According to WC, a two-dimensional crystal of TiMoSe₄ has a WF of 5.66 eV.
At the DFT (r2SCAN) level, monoclinic W₅Mo₇ (C2/m) shows a cell length a of 13.37 angstrom, a cell length b of 3.153 angstrom and a lattice constant c of 8.956 angstrom.